Q: What does r2SCAN+rVV10 give for the ligand transfer F* + BCl3 → Cl* + BFCl2, which hands Cl to a top Sn atom (originally bonded to 5 O and 1 F) on fluorinated (110)-oriented rutile SnO2 with a surface fluorine concentration of 9.3 atoms nm⁻² (1.29 nm² supercell) (remark: its electronic state is in doubt; sensitive to the slab's thickness)?
A: The ΔZPE of activation from the adsorbed state is -0.01 eV and the zero-point correction to the apparent activation barrier, measured from the separated reactants is 0.01 eV.

Q: What does r²SCAN give for an In atom (bonded to 5 O; 3.64 Å from the defect) at interstitial H (charge +1; as a hydroxyl; nearest metals In at 2.7 Å, In at 2.7 Å, In at 2.8 Å, In at 2.8 Å and In at 2.9 Å) in amorphous 10:1:1 indium-gallium-zinc oxide (remark: not checked against measurements; a learned potential made the glass; without the cell's charged background, about 0.2 eV higher per unit of positive charge; with the core hole its sign may differ)?
A: The In 1s binding energy shift without final-state effects, relative to the In average in the defect-free film is -0.17 eV and the initial-state ΔBE(In 1s) vs. the same atom without the defect is 0.03 eV.

Q: What does LAK with a full core hole on r2SCAN geometries give for an O atom (neighbours Ga at 1.83 Å (which has 4 O), Zn at 1.89 Å (4 O), Ga at 2.00 Å (4 O), In at 2.65 Å (6 O); 2.06 Å from the defect) at an O vacancy (charge +2; the missing O was bonded to 2 Ga and 1 Zn; nearest metals Ga at 1.9 Å, Zn at 1.9 Å, Ga at 2.0 Å, Zn at 3.2 Å and Zn at 3.3 Å) in a-InGaZnO4 obtained at a quenching rate of 3 K ps⁻¹ (remark: such values missed their lab check; a learned potential made the glass)?
A: The change in oxygen K-edge X-ray absorption onset energy from that of the same atom without the defect is 0.49 eV and the shift of the intensity-weighted mean energy of the O K-edge absorption vs. the same atom with the defect absent is 0.10 eV.

Task: estimate the DD-RSH-CAM result for Y on Hf's site in HfZrO4 in P-1 (an ordered alloy) (remark: this method missed its lab check).
Answer: maximum stable charge state, q_max 1 e and lower limit of the stable charge states -1 e

Task: estimate the B2GP-PLYP-D3(BJ)//ωB97X-D3(BJ) result for the gas-phase dissociation HfMeCl3 → HfMeCl2 + Cl (remark: not checked against measurements).
Answer: energy required to break the bond at T = 0 K 5.45 eV

Q: What does ωB97X-D3(BJ) give for the gas-phase ligand exchange Rh(C2H4)2Cp + Al(CH3)3 → Rh(C2H4)2(CH3) + Al(CH3)2Cp?
A: The length of the newly formed Rh–C bond in the first product is 1.97 Å, the Mayer bond order of the new Rh-C bond in the first product is 1.10, the q_Rh (Hirshfeld, product 1) is 0.35 e, the interatomic distance R(Al-C) of the newly created bond in the second product is 2.26 Å, the Mayer's bond order for the new aluminum-carbon bond in the second-listed product is 1.88 and the Hirshfeld charge at the Al center of the second product is 0.50 e.

Task: estimate the r2SCAN+rVV10 result for single Ni atom on freestanding 1T-HfS2 monolayer with one S vacancy in the top S layer (binding site reached from above the sheet).
Answer: q_Bader(Ni) -0.65 e, Hirshfeld spin moment of Ni 0.00 Bohr magnetons, M_tot 0 Bohr magnetons and d_min(Ni–Hf) 2.56 Å

Task: estimate the ωB97M-V//r2SCAN+rVV10 result for the reaction Si3H8 → SiH(SiH3)2* + H* on a-Al2O3 with a surface OH coverage of 7.2 per nm² (surface cell area 1.11 nm²) (remark: not checked against measurements; a product has no bond to the surface, and might desorb; one patch of a glass that a learned potential made; the slab has a lower form).
Answer: reaction energy from the separated reactants to the adsorbed products, with the surface annealed -0.29 eV

Q: What does r2SCAN+rVV10//rev-vdW-DF2 give for the reaction TaBr* → Ta* + Br* on N-terminated ε-TaN(10-11) (remark: this method puts whole depositions too far uphill)?
A: The energy change of the surface reaction, each species adsorbed on its own is 0.46 eV.

Task: estimate the r2SCAN ΔSCF result for a Zn atom (neighbours O at 1.95, 1.98 and 2.12 Å; H at 1.63 Å; nearest metal In at 2.95 Å; 1.63 Å from the defect) at an O vacancy holding one H (charge +1; as H on metal; the missing O was bonded to 1 In and 3 Zn; nearest metals Zn at 1.9 Å, Zn at 2.0 Å, Zn at 2.1 Å, Zn at 2.7 Å and In at 3.0 Å) in amorphous indium-zinc oxide (1:1 In:Zn) (remark: not checked against measurements; a learned potential made the glass; includes a lasting rearrangement of the glass; without the cell's charged background, about 0.2 eV higher per unit of positive charge).
Answer: Zn 2p BE shift vs. mean Zn BE of the defect-free film 0.27 eV

Task: estimate the r2SCAN+rVV10 result for AlMe3 adsorbed on bare monoclinic HfO2(001) (coverage 0.95 per nm², intact) (remark: not checked against measurements; counts from the monomer, though the vapour can be largely dimers; the surface is metastable, as it has a lower form; at best metastable, as a reacted form is lower in r2SCAN+rVV10).
Answer: adsorption energy (negative if bound) -2.42 eV

Task: estimate the harmonic transition-state theory on RPBE//rev-vdW-DF2 result for the reaction Al(CH2CHCH2)(C2H5)2* → Al(C2H5)2* + CH2CHCH2* on Al/Ni-terminated NiAl(110) (remark: the reactant is unbound in this method, so this means little).
Answer: decadic logarithm of the forward rate coefficient in s⁻¹ at 200 °C 12.9, decadic logarithm of the forward rate coefficient in s⁻¹ at 300 °C 12.9 and decadic logarithm of the forward rate coefficient in s⁻¹ at 400 °C 13.0

Q: What does ωB97M-V without VV10//ωB97X-D3(BJ) give for gaseous SbO(OH)2 (name: dihydroxooxoantimony)?
A: The dipole moment is 1.40 D.

Task: estimate the scalar-relativistic Hartree-Fock result for a neutral Au atom interacting with a neutral Pb atom in vacuum (lowest-lying state found, measured from the free-atom dissociation limit) (remark: not checked against measurements).
Answer: interatomic potential at 1 Å 407.7 eV and interatomic potential at 1.1 Å 263.8 eV

Task: estimate the ωB97M-V/SMD//B3LYP-D4 with no outer waters result for the ligand substitution reaction [In(H2O)6]³⁺ + C2H6O2 → [In(C2H6O2)(H2O)5]³⁺ + H2O in water (ligand, in any protonation state: ethylene glycol) (remark: this method missed its lab check; the method's mean absolute error on like measurements is 8.1 log units).
Answer: base-10 logarithm of the binding constant K at 25 °C -0.5 and standard Gibbs free energy of reaction at 25 °C 2.7 kJ/mol

Task: estimate the r²SCAN result for a 3C-SiC crystal (F-43m) with 1.5×10²¹ nitrogen atoms per cubic centimeter incorporated on 3.12% of its silicon sites (periodic dopant array, charge state q = 0, cell fixed to the undoped r2SCAN lattice, local symmetry 3m) (remark: not checked against measurements).
Answer: average N nearest-neighbor distance 1.807 Å, shortest N nearest-neighbor distance 1.601 Å, length of the longest bond between nitrogen and its nearest neighbours 2.425 Å, N off-centering distance 0.33 Å, magnetic moment per dopant atom 1 Bohr magnetons and mean radius R1 of the replaced atom's first coordination shell in the dopant-free host 1.887 Å

Task: estimate the PBE0-D3(BJ)//ωB97X-D3(BJ) result for the gas-phase dissociative electron attachment e⁻ + SiF4(NMe3) → SiF3(NMe3) + F⁻ (remark: not checked against measurements).
Answer: thermodynamic threshold energy at 0 K 3.26 eV

Q: What does rev-vdW-DF2//r2SCAN+rVV10 give for the etch step *Ir + *F → IrF(g) (the Ir is an adatom, and takes F from the terrace) on Ir(111) whose terrace holds 1.0 F atoms per nm² (1.02 nm² supercell) (remark: not checked against measurements; its electronic state is in doubt; the open-shell product is less sure)?
A: The E_des of the gaseous product is 4.98 eV.

Task: estimate the r²SCAN result for a Zn atom (bonded to 4 O; 3.86 Å from the defect) at an O vacancy holding one H (charge +1; as H on metal; the missing O was bonded to 1 In and 2 Zn; nearest metals Zn at 1.8 Å, Zn at 1.9 Å, In at 2.8 Å, Zn at 2.8 Å and Zn at 3.3 Å) in amorphous 1:1:2 indium-gallium-zinc oxide (remark: such values missed their lab check; a learned potential made the glass).
Answer: ⁶⁷Zn quadrupolar coupling constant C_Q -20.9 MHz and EFG tensor asymmetry 0.57

Q: What does B3LYP-D4/C-PCM with no outer waters give for the monocation [Y(C4H4O6)(H2O)5]⁺ in water solution (dodecahedral, singlet, ligand bound by 1 alcohol OH and 2 carboxyl O, protonated at alcohol O and coordinated alcohol O; ligand, in any protonation state: L-tartrate)?
A: The harmonic frequency of the highest-energy normal mode is 3837 cm⁻¹.

Task: estimate the r2SCAN ΔSCF on r2SCAN+rVV10 geometries result for an O atom (in CO; bonded to C) of reacted COS (split into CO (on Co) and S (on Co and Si)) on pristine CoSi2(111) terminated by a complete Si–Co–Si triple layer (surface coverage 0.91 nm⁻²) (remark: its lab check passed, but had no case like this; other products may be lower).
Answer: Fermi-referenced O 1s XPS binding energy calibrated to a single measured peak 531.96 eV

Task: estimate the RPBE//rev-vdW-DF2 result for SiCl4* → SiCl3* + Cl* on the Si-terminated tetragonal WSi2(112) surface (remark: the saddle is mainly another motion than the bond's breaking; the reactant is unbound in this method, so this means little).
Answer: forward activation barrier from the adsorbed reactant 0.76 eV

Task: estimate the harmonic transition-state theory on optB88-vdW//rev-vdW-DF2 result for the reaction SiClI3* → SiI3* + Cl* on Si-terminated ZrSi2(021) (axes c < a < b) (remark: the same calculation in rev-vdW-DF2 missed its lab check on barriers; the path may rise further; only an estimate, as no saddle converged).
Answer: decadic logarithm of the forward rate coefficient in s⁻¹ at 200 °C 12.5, decadic logarithm of the forward rate coefficient in s⁻¹ at 300 °C 12.4, decadic logarithm of the forward rate coefficient in s⁻¹ at 400 °C 12.3, log10 of the backward rate constant in site⁻¹ s⁻¹ at 300 °C and unit coverages -0.4 and log10 of the reaction probability per incident gas molecule at 300 °C 0.0

Q: What does optB86b-vdW on r2SCAN geometries give for Pt diffusing by the vacancy mechanism in cubic RuAl in Pm-3m (substituting for Al, as a complex with a vacant Al site) (remark: the same calculation in r2SCAN missed its lab check; a lower, disordered structure isn't counted; a structure wasn't relaxed in its final electronic state; an upper bound; the vacancy wasn't relaxed in its final electronic state)?
A: The diffusion activation energy at constant vacancy concentration is 2.83 eV.